{"formula": "TaNbCo8Cu2", "sg": "P-4m2", "case": "1 + 1 superlattice", "xc": "PBEsol", "net magnetic moment μ [μ_B/atom]": 0.38}
{"formula": "Cr-Rh-Zn compound CrRh3Zn2", "sg": "P4/mmm", "xc": "PBEsol", "remark": "doubtful", "net magnetic moment μ [μ_B/atom]": 0.36}
{"formula": "manganese iron cobalt germanide (MnFeCo2Ge2)", "sg": "P21/c", "case": "superlattice period 2 + 2", "xc": "PBEsol", "net magnetic moment μ [μ_B/atom]": 1.00}
{"formula": "PrNi2In", "sg": "Pmma", "xc": "HISS", "net magnetic moment μ [μ_B/atom]": 0.53}
{"formula": "Mn-Fe-Ni compound Mn2FeNi", "sg": "Cmmm", "xc": "r2SCAN-L", "net magnetic moment μ [μ_B/atom]": 0.77}
{"formula": "Nb2Ta2Co6AgIr", "sg": "R3m", "case": "superlattice period 2 + 2", "xc": "r2SCAN+rVV10", "net magnetic moment μ [μ_B/atom]": 0.90}
{"formula": "magnesium manganese tungsten oxide (MgMnW2O8)", "sg": "P-1", "case": "superlattice period 2 + 2", "xc": "optB88-vdW", "remark": "not the ground state", "net magnetic moment μ [μ_B/atom]": 0.42}
{"formula": "Zr2Sc2Co3Ga", "sg": "P4/mmm", "case": "4 + 4 superlattice", "xc": "PBEsol", "net magnetic moment μ [μ_B/atom]": 0.02}
{"formula": "Pt2Pd2Fe3Co3", "sg": "Pmm2", "case": "1 + 1 superlattice", "xc": "HSE12", "net magnetic moment μ [μ_B/atom]": 1.76}
{"formula": "Zr-Fe-Zn compound Zr2FeZn", "sg": "P4/mmm", "xc": "AM05", "net magnetic moment μ [μ_B/atom]": 0.10}
{"formula": "sodium terbium selenide (NaTbSe2)", "sg": "R-3m", "xc": "WC", "net magnetic moment μ [μ_B/atom]": 1.50}
{"formula": "Nb-W-Fe-Co compound NbWFe2Co8", "sg": "P-4m2", "case": "superlattice period 2 + 2", "xc": "r2SCAN", "net magnetic moment μ [μ_B/atom]": 1.35}